Relaxed structures from a DFT study of the etch step (*Ge)SiF3 + HF(g) + H2O(g) → *GeH + H2O(g) + SiF4(g) (HF breaking the last Si-Ge back bond, with H2O as the proton's relay) on Ge(111), with one H on each top Ge atom

They can include metastable forms, forms that only their symmetry keeps from distorting, and reference structures, such as a clean host or a free molecule. Many lattices were held, and may come from another functional. Learned potentials proposed many of the starting structures, and made any amorphous part.

A slab (4 F, 54 Ge, 20 H, 1 O and 1 Si atoms), relaxed in r2SCAN+rVV10 with the first 27 atoms held:
80
Lattice="11.9997 0 0 -5.9999 10.3921 0 0 0 27.5" pbc="T T F"
H 0 0 6
H 4 0 6
H 8 0 6
H -2 3.464 6
H 2 3.464 6
H 6 3.464 6
H -4 6.928 6
H 0 6.928 6
H 4 6.928 6
Ge 0 0 7.541
Ge 4 0 7.541
Ge 8 0 7.541
Ge -2 3.464 7.541
Ge 2 3.464 7.541
Ge 6 3.464 7.541
Ge -4 6.928 7.541
Ge 0 6.928 7.541
Ge 4 6.928 7.541
Ge 0 2.309 8.358
Ge 4 2.309 8.358
Ge 8 2.309 8.358
Ge -2 5.773 8.358
Ge 2 5.773 8.358
Ge 6 5.773 8.358
Ge -4 9.237 8.358
Ge 0 9.237 8.358
Ge 4 9.237 8.358
Ge 0.003 2.314 10.792
Ge 4.011 2.313 10.786
Ge 8.003 2.311 10.794
Ge -1.995 5.77 10.796
Ge 2 5.768 10.798
Ge 6.001 5.779 10.803
Ge -4.007 9.224 10.793
Ge -0.001 9.238 10.795
Ge 4.009 9.232 10.8
Ge 2.013 1.149 11.565
Ge 6.007 1.155 11.61
Ge 10.004 1.153 11.605
Ge 0.002 4.618 11.632
Ge 4.005 4.618 11.619
Ge 8.003 4.62 11.616
Ge -2.001 8.08 11.608
Ge 2.003 8.081 11.606
Ge 5.999 8.079 11.661
Ge 2.03 1.159 13.981
Ge 10.013 1.156 14.048
Ge -1.996 8.079 14.048
Ge 2.001 8.068 14.05
Ge 6.003 1.158 14.053
Ge 0.012 4.616 14.083
Ge 3.999 4.616 14.065
Ge 8.002 4.623 14.061
Ge 6.016 8.091 14.129
Ge 0.045 0.04 14.813
Ge 2.009 3.431 14.836
Ge -1.998 3.461 14.845
Ge -1.998 10.389 14.821
Ge 2.01 10.385 14.821
Ge 6.007 3.464 14.852
Ge -3.979 6.922 14.878
Ge -0.002 6.932 14.859
Ge 4.004 6.927 14.879
H 0.151 0.193 16.347
H 3.977 0.013 16.371
H 2.01 3.305 16.374
H 10 3.43 16.4
H 6.011 3.459 16.401
H -3.944 6.903 16.424
H -0.022 6.968 16.405
H 1.984 10.388 16.379
F 2.293 5.69 17.198
Si 3.545 6.684 17.186
F 5.502 8.388 17.447
H 10.413 0.821 17.726
H 5.063 9.196 17.771
F 2.95 7.961 17.932
H 3.323 10.174 18.041
F 4.608 5.96 18.099
O 10.24 0.018 18.233

A slab (4 F, 54 Ge, 20 H, 1 O and 1 Si atoms), relaxed in r2SCAN+rVV10 with the first 27 atoms held:
80
Lattice="11.9997 0 0 -5.9999 10.3921 0 0 0 27.5" pbc="T T F"
H 0 0 6
H 4 0 6
H 8 0 6
H -2 3.464 6
H 2 3.464 6
H 6 3.464 6
H -4 6.928 6
H 0 6.928 6
H 4 6.928 6
Ge 0 0 7.541
Ge 4 0 7.541
Ge 8 0 7.541
Ge -2 3.464 7.541
Ge 2 3.464 7.541
Ge 6 3.464 7.541
Ge -4 6.928 7.541
Ge 0 6.928 7.541
Ge 4 6.928 7.541
Ge 0 2.309 8.358
Ge 4 2.309 8.358
Ge 8 2.309 8.358
Ge -2 5.773 8.358
Ge 2 5.773 8.358
Ge 6 5.773 8.358
Ge -4 9.237 8.358
Ge 0 9.237 8.358
Ge 4 9.237 8.358
Ge 0.003 2.309 10.795
Ge 4.002 2.309 10.796
Ge 8.001 2.309 10.795
Ge -1.998 5.774 10.795
Ge 2.002 5.77 10.796
Ge 6.002 5.771 10.796
Ge -3.994 9.237 10.795
Ge 0 9.237 10.795
Ge 4.003 9.237 10.794
Ge 2.004 1.153 11.615
Ge 6.003 1.153 11.613
Ge 10.003 1.154 11.609
Ge 0.002 4.618 11.613
Ge 4.004 4.616 11.62
Ge 8.004 4.618 11.614
Ge -1.995 8.081 11.62
Ge 2.001 8.081 11.605
Ge 6.007 8.082 11.608
Ge 1.999 8.08 14.047
Ge 2.007 1.157 14.059
Ge 6 1.156 14.057
Ge 10.004 1.159 14.051
Ge 0.004 4.619 14.056
Ge 4.004 4.603 14.067
Ge 8.004 4.619 14.057
Ge -1.995 8.081 14.065
Ge 6.011 8.079 14.051
Ge 8.006 -0.001 14.832
Ge -1.994 3.465 14.843
Ge 4.005 6.92 14.827
Ge -5.996 10.391 14.835
Ge 1.997 3.462 14.86
Ge 6.013 3.462 14.859
Ge -3.993 6.923 14.858
Ge 0.007 6.924 14.856
Ge -1.995 10.39 14.851
H 0.005 0.005 16.388
H 4.01 0 16.401
H 8.012 0.005 16.384
H -1.991 3.456 16.393
H 1.997 3.457 16.409
H 6.022 3.454 16.407
H 0.021 6.922 16.404
H 7.999 6.921 16.406
Si 4.004 7.082 17.187
F 2.72 7.904 17.63
F 5.281 7.912 17.633
F 4.008 5.683 17.907
H 3.211 10.125 18.682
H 4.739 10.158 18.697
O 3.97 10.13 19.278
H 3.987 8.621 19.92
F 4 7.693 20.134

A slab (4 F, 54 Ge, 20 H, 1 O and 1 Si atoms), relaxed in r2SCAN+rVV10 with the first 27 atoms held:
80
Lattice="11.9997 0 0 -5.9999 10.3921 0 0 0 27.5" pbc="T T F"
H 0 0 6
H 4 0 6
H 8 0 6
H -2 3.464 6
H 2 3.464 6
H 6 3.464 6
H -4 6.928 6
H 0 6.928 6
H 4 6.928 6
Ge 0 0 7.541
Ge 4 0 7.541
Ge 8 0 7.541
Ge -2 3.464 7.541
Ge 2 3.464 7.541
Ge 6 3.464 7.541
Ge -4 6.928 7.541
Ge 0 6.928 7.541
Ge 4 6.928 7.541
Ge 0 2.309 8.358
Ge 4 2.309 8.358
Ge 8 2.309 8.358
Ge -2 5.773 8.358
Ge 2 5.773 8.358
Ge 6 5.773 8.358
Ge -4 9.237 8.358
Ge 0 9.237 8.358
Ge 4 9.237 8.358
Ge 0.004 2.318 10.794
Ge 4.006 2.313 10.789
Ge 7.998 2.318 10.796
Ge -2.002 5.771 10.799
Ge 2.003 5.775 10.796
Ge 6.004 5.772 10.8
Ge -4 9.234 10.796
Ge -0.001 9.234 10.791
Ge 4 9.231 10.797
Ge 2.007 1.156 11.596
Ge 6.004 1.151 11.602
Ge 10.002 1.155 11.594
Ge 0.004 4.623 11.621
Ge 4.004 4.616 11.615
Ge 8.002 4.62 11.641
Ge -1.998 8.08 11.612
Ge 1.997 8.084 11.618
Ge 6.001 8.081 11.628
Ge 2.041 1.178 14.037
Ge 5.994 1.168 14.042
Ge 9.997 1.171 14.038
Ge 0.011 4.624 14.066
Ge 4.017 4.633 14.057
Ge 7.997 4.618 14.092
Ge 2.025 8.045 14.06
Ge 5.984 8.034 14.078
Ge -1.996 8.07 14.053
Ge -5.975 10.391 14.745
Ge 2.019 3.477 14.85
Ge -1.985 10.377 14.834
Ge 1.996 10.374 14.785
Ge -1.988 3.469 14.855
Ge 5.998 3.459 14.868
Ge -3.989 6.929 14.875
Ge 0.007 6.932 14.86
Ge 3.992 6.908 14.932
H 0.075 0.082 16.331
H 7.984 0.031 16.36
H -1.971 3.425 16.406
H 5.998 3.402 16.409
H 2.017 3.453 16.397
H -3.962 6.945 16.421
H 0.006 6.929 16.407
H -1.99 10.389 16.384
H 10.838 0.079 17.168
F 5.421 5.924 17.221
Si 4.045 6.829 17.329
H 3.275 10.12 17.328
F 2.779 7.958 17.354
O 4.13 10.208 17.829
H 4.391 9.242 18.125
F 3.224 5.759 18.181
F 4.891 7.936 18.294

A slab (4 F, 54 Ge, 20 H, 1 O and 1 Si atoms), relaxed in r2SCAN+rVV10 with the first 27 atoms held:
80
Lattice="11.9997 0 0 -5.9999 10.3921 0 0 0 27.5" pbc="T T F"
H 0 0 6
H 4 0 6
H 8 0 6
H -2 3.464 6
H 2 3.464 6
H 6 3.464 6
H -4 6.928 6
H 0 6.928 6
H 4 6.928 6
Ge 0 0 7.541
Ge 4 0 7.541
Ge 8 0 7.541
Ge -2 3.464 7.541
Ge 2 3.464 7.541
Ge 6 3.464 7.541
Ge -4 6.928 7.541
Ge 0 6.928 7.541
Ge 4 6.928 7.541
Ge 0 2.309 8.358
Ge 4 2.309 8.358
Ge 8 2.309 8.358
Ge -2 5.773 8.358
Ge 2 5.773 8.358
Ge 6 5.773 8.358
Ge -4 9.237 8.358
Ge 0 9.237 8.358
Ge 4 9.237 8.358
Ge 0 2.312 10.796
Ge 4 2.307 10.796
Ge 8.001 2.315 10.798
Ge -2.001 5.773 10.797
Ge 2.001 5.77 10.797
Ge 6.003 5.768 10.799
Ge -3.996 9.237 10.794
Ge 0.005 9.239 10.791
Ge 4.002 9.239 10.795
Ge 2 1.153 11.615
Ge 6.004 1.154 11.61
Ge 10.002 1.156 11.614
Ge 0 4.619 11.618
Ge 4.003 4.614 11.619
Ge 8.003 4.619 11.635
Ge -1.992 8.084 11.605
Ge 2.004 8.081 11.607
Ge 6.003 8.081 11.606
Ge -1.99 8.086 14.045
Ge 2.002 8.08 14.049
Ge 6.007 8.072 14.049
Ge 2.01 1.154 14.061
Ge 6.003 1.156 14.051
Ge 10 1.158 14.059
Ge 0.002 4.617 14.064
Ge 4.003 4.615 14.065
Ge 8.001 4.621 14.084
Ge -3.983 6.938 14.846
Ge 0.005 6.927 14.846
Ge 4.002 6.927 14.83
Ge -5.996 10.384 14.825
Ge -1.989 10.389 14.845
Ge 2.002 10.388 14.837
Ge -1.995 3.464 14.86
Ge 2.002 3.462 14.853
Ge 6.002 3.457 14.857
H 5.993 3.411 16.405
H -1.992 3.454 16.411
H 1.999 3.454 16.402
H 0.007 6.938 16.396
H 3.991 6.945 16.369
H -3.95 6.987 16.391
H -1.985 10.39 16.396
H 2.002 10.383 16.387
H 6.005 10.367 16.385
H 5.399 8.532 17.665
F 6.358 5.721 17.867
F 3.856 5.516 18.51
O 5.059 8.126 18.471
Si 5.333 5.374 18.996
H 5.365 8.694 19.184
F 5.554 3.857 19.339
F 5.599 6.172 20.314

A slab (4 F, 54 Ge, 20 H, 1 O and 1 Si atoms), relaxed in r2SCAN+rVV10 with the first 27 atoms held:
80
Lattice="11.9997 0 0 -5.9999 10.3921 0 0 0 27.5" pbc="T T F"
H 0 0 6
H 4 0 6
H 8 0 6
H -2 3.464 6
H 2 3.464 6
H 6 3.464 6
H -4 6.928 6
H 0 6.928 6
H 4 6.928 6
Ge 0 0 7.541
Ge 4 0 7.541
Ge 8 0 7.541
Ge -2 3.464 7.541
Ge 2 3.464 7.541
Ge 6 3.464 7.541
Ge -4 6.928 7.541
Ge 0 6.928 7.541
Ge 4 6.928 7.541
Ge 0 2.309 8.358
Ge 4 2.309 8.358
Ge 8 2.309 8.358
Ge -2 5.773 8.358
Ge 2 5.773 8.358
Ge 6 5.773 8.358
Ge -4 9.237 8.358
Ge 0 9.237 8.358
Ge 4 9.237 8.358
Ge 0.006 2.309 10.799
Ge 3.993 2.3 10.794
Ge 8.002 2.309 10.782
Ge -1.996 5.781 10.799
Ge 1.997 5.771 10.793
Ge 6.003 5.776 10.796
Ge -3.994 9.241 10.804
Ge -0.008 9.234 10.794
Ge 4.007 9.237 10.796
Ge 1.999 1.151 11.648
Ge 6.006 1.155 11.588
Ge 10 1.156 11.599
Ge 0.001 4.618 11.619
Ge 4.002 4.613 11.595
Ge 8.005 4.615 11.595
Ge -2.001 8.084 11.649
Ge 1.999 8.083 11.595
Ge 6.009 8.083 11.628
Ge 6.005 1.157 14.016
Ge 10.007 1.154 14.036
Ge 4.001 4.584 14.035
Ge 8.008 4.619 14.029
Ge 1.976 8.097 14.036
Ge 2.012 1.145 14.104
Ge 0.002 4.619 14.063
Ge -2 8.097 14.104
Ge 6.027 8.091 14.081
Ge 8.005 0.014 14.824
Ge 6.02 3.457 14.822
Ge 9.999 3.459 14.83
Ge 3.993 6.919 14.759
Ge 4.038 0.02 14.875
Ge 11.99 0.009 14.869
Ge 1.997 3.463 14.859
Ge 0.001 6.925 14.858
Ge 8.011 6.903 14.868
H 7.994 0.007 16.374
H 11.892 0.044 16.411
H 4.169 0.091 16.406
H 6.015 3.448 16.372
H 2.019 3.487 16.407
H 9.989 3.453 16.381
H 7.994 6.789 16.408
H 0.036 6.928 16.406
Si 3.906 6.862 17.104
F -3.83 9.31 17.1
F 2.626 6.134 17.681
F 5.16 6.13 17.776
F 3.92 8.31 17.783
H -4.413 8.967 17.792
H 6.508 7.462 18.744
H 5.745 8.78 18.74
O 6.629 8.412 18.868

A slab (4 F, 54 Ge, 20 H, 1 O and 1 Si atoms), relaxed in r2SCAN+rVV10 with the first 27 atoms held:
80
Lattice="11.9997 0 0 -5.9999 10.3921 0 0 0 27.5" pbc="T T F"
H 0 0 6
H 4 0 6
H 8 0 6
H -2 3.464 6
H 2 3.464 6
H 6 3.464 6
H -4 6.928 6
H 0 6.928 6
H 4 6.928 6
Ge 0 0 7.541
Ge 4 0 7.541
Ge 8 0 7.541
Ge -2 3.464 7.541
Ge 2 3.464 7.541
Ge 6 3.464 7.541
Ge -4 6.928 7.541
Ge 0 6.928 7.541
Ge 4 6.928 7.541
Ge 0 2.309 8.358
Ge 4 2.309 8.358
Ge 8 2.309 8.358
Ge -2 5.773 8.358
Ge 2 5.773 8.358
Ge 6 5.773 8.358
Ge -4 9.237 8.358
Ge 0 9.237 8.358
Ge 4 9.237 8.358
Ge 0.007 2.307 10.798
Ge 3.993 2.302 10.795
Ge 8 2.308 10.782
Ge -1.998 5.779 10.798
Ge 1.998 5.772 10.793
Ge 6.002 5.776 10.796
Ge -3.993 9.239 10.804
Ge -0.008 9.234 10.795
Ge 4.006 9.235 10.796
Ge 2 1.15 11.647
Ge 6.003 1.154 11.594
Ge 9.999 1.155 11.597
Ge 0.001 4.617 11.615
Ge 4.001 4.613 11.599
Ge 8.003 4.614 11.596
Ge -2 8.081 11.647
Ge 1.999 8.082 11.601
Ge 6.009 8.084 11.628
Ge 5.998 1.151 14.026
Ge 10.002 1.152 14.031
Ge 4.005 4.592 14.041
Ge 8.001 4.616 14.031
Ge 1.983 8.089 14.044
Ge 2.009 1.146 14.101
Ge 0.002 4.616 14.059
Ge -2 8.085 14.101
Ge 6.034 8.088 14.08
Ge 8.002 0.009 14.823
Ge 6.016 3.452 14.829
Ge 9.997 3.457 14.824
Ge 4.003 6.923 14.778
Ge 4.027 0.008 14.873
Ge 11.986 0.01 14.858
Ge 2 3.465 14.857
Ge 0.004 6.92 14.86
Ge 8.013 6.897 14.874
H 8.003 0.005 16.374
H 4.136 0.067 16.408
H 11.889 0.056 16.401
H 6.014 3.446 16.378
H 2.019 3.494 16.406
H 9.988 3.452 16.375
H 7.998 6.796 16.411
H 0.035 6.917 16.408
Si 3.991 6.856 17.125
F -3.895 9.235 17.186
F 5.211 6.051 17.736
F 2.675 6.226 17.741
F 4.102 8.312 17.794
H -4.534 9.288 17.907
H 5.539 9.097 18.701
O 6.398 9.392 19.039
H -5.729 10.305 19.315

A slab (4 F, 54 Ge, 20 H, 1 O and 1 Si atoms), relaxed in r2SCAN+rVV10 with the first 27 atoms held:
80
Lattice="11.9997 0 0 -5.9999 10.3921 0 0 0 27.5" pbc="T T F"
H 0 0 6
H 4 0 6
H 8 0 6
H -2 3.464 6
H 2 3.464 6
H 6 3.464 6
H -4 6.928 6
H 0 6.928 6
H 4 6.928 6
Ge 0 0 7.541
Ge 4 0 7.541
Ge 8 0 7.541
Ge -2 3.464 7.541
Ge 2 3.464 7.541
Ge 6 3.464 7.541
Ge -4 6.928 7.541
Ge 0 6.928 7.541
Ge 4 6.928 7.541
Ge 0 2.309 8.358
Ge 4 2.309 8.358
Ge 8 2.309 8.358
Ge -2 5.773 8.358
Ge 2 5.773 8.358
Ge 6 5.773 8.358
Ge -4 9.237 8.358
Ge 0 9.237 8.358
Ge 4 9.237 8.358
Ge -0.003 2.318 10.795
Ge 4.002 2.316 10.796
Ge 7.998 2.31 10.791
Ge -1.995 5.769 10.796
Ge 1.998 5.775 10.808
Ge 5.996 5.772 10.797
Ge -4.001 9.235 10.779
Ge 0.007 9.234 10.797
Ge 3.993 9.236 10.797
Ge 2 1.149 11.58
Ge 6.001 1.154 11.609
Ge 9.999 1.155 11.607
Ge 0.003 4.62 11.646
Ge 3.999 4.623 11.641
Ge 8.001 4.617 11.609
Ge -2.001 8.083 11.59
Ge 2.003 8.079 11.649
Ge 6.001 8.085 11.599
Ge 2.002 1.142 14.004
Ge 10.001 1.155 14.048
Ge -1.998 8.082 14.02
Ge 6.007 8.085 14.037
Ge 6.002 1.151 14.051
Ge 0 4.624 14.1
Ge 4.004 4.613 14.099
Ge 8.008 4.622 14.051
Ge 1.993 8.083 14.107
Ge 0.01 0.003 14.82
Ge 1.999 3.426 14.831
Ge 6.018 3.457 14.848
Ge -3.988 6.933 14.826
Ge -2.005 10.387 14.813
Ge 8.005 0.01 14.859
Ge 9.997 3.457 14.854
Ge -0.024 6.94 14.87
Ge 4.018 6.935 14.868
H 0.032 0.031 16.368
H 3.976 -0.001 16.365
H 8.011 0.034 16.408
H 2.006 3.257 16.371
H 6.033 3.447 16.4
H 9.985 3.441 16.405
H -3.962 6.929 16.373
H -0.137 7.006 16.406
F 1.992 5.781 16.996
Si 4.295 7.128 17.211
F 5.671 7.887 17.475
H 2.05 5.151 17.74
F 4.493 5.766 18.028
F 3.223 8.002 17.977
H 2.222 3.302 18.657
O 2.328 4.226 18.912
H 3.279 4.365 19.011

A slab (4 F, 54 Ge, 20 H, 1 O and 1 Si atoms), relaxed in r2SCAN+rVV10 with the first 27 atoms held:
80
Lattice="11.9997 0 0 -5.9999 10.3921 0 0 0 27.5" pbc="T T F"
H 0 0 6
H 4 0 6
H 8 0 6
H -2 3.464 6
H 2 3.464 6
H 6 3.464 6
H -4 6.928 6
H 0 6.928 6
H 4 6.928 6
Ge 0 0 7.541
Ge 4 0 7.541
Ge 8 0 7.541
Ge -2 3.464 7.541
Ge 2 3.464 7.541
Ge 6 3.464 7.541
Ge -4 6.928 7.541
Ge 0 6.928 7.541
Ge 4 6.928 7.541
Ge 0 2.309 8.358
Ge 4 2.309 8.358
Ge 8 2.309 8.358
Ge -2 5.773 8.358
Ge 2 5.773 8.358
Ge 6 5.773 8.358
Ge -4 9.237 8.358
Ge 0 9.237 8.358
Ge 4 9.237 8.358
Ge 0.006 2.308 10.796
Ge 3.997 2.304 10.795
Ge 7.999 2.309 10.784
Ge -1.998 5.778 10.798
Ge 1.998 5.77 10.795
Ge 6.003 5.774 10.796
Ge -3.991 9.24 10.801
Ge -0.007 9.234 10.796
Ge 4.005 9.234 10.794
Ge 2.003 1.153 11.637
Ge 6.004 1.153 11.6
Ge 9.999 1.155 11.591
Ge 0 4.617 11.619
Ge 4.001 4.615 11.605
Ge 8.004 4.614 11.603
Ge -1.999 8.081 11.645
Ge 2.001 8.081 11.603
Ge 6.009 8.083 11.618
Ge 5.996 1.15 14.035
Ge 9.999 1.155 14.021
Ge 4.006 4.596 14.048
Ge 8.005 4.618 14.04
Ge 1.987 8.088 14.046
Ge 2.012 1.149 14.088
Ge 0.001 4.618 14.063
Ge -2.001 8.085 14.097
Ge 6.035 8.089 14.068
Ge 8.005 0.008 14.825
Ge 11.987 0.014 14.834
Ge 6.017 3.453 14.835
Ge 9.999 3.453 14.832
Ge 4.009 6.928 14.785
Ge 4.02 0.003 14.874
Ge 2 3.464 14.857
Ge 0.003 6.923 14.862
Ge 8.01 6.904 14.874
H 8.017 0.006 16.376
H 4.105 0.051 16.411
H 11.892 0.062 16.376
H 6.014 3.446 16.384
H 10.004 3.421 16.384
H 2.013 3.477 16.407
H 7.997 6.826 16.413
H 0.033 6.921 16.41
Si 4.014 6.886 17.136
F -3.953 9.252 17.301
F 5.23 6.075 17.748
F 2.696 6.267 17.757
F 4.135 8.346 17.79
H -4.614 9.485 17.961
H 5.446 9.396 18.698
H 0.033 0.401 18.943
O 6.248 9.856 18.988
